{"compound": "PtS-type PtO", "method": "r²SCAN", "net magnetic moment μ [μB per atom]": 0.00}
{"compound": "Ca₅Ga₂As₆", "space_group": "Pbam, No. 55", "method": "r²SCAN", "computed Kane parameter E_p for the transition across the lowest direct bandgap [eV]": 0.01}